Computed values

DFT (LDA) run on OsHBr2Cl4 (C2/m) (remark: doubtful) finished: energy of mixing from OsHBr6 and OsHCl6 in the C2/m structure = 21.94 meV/atom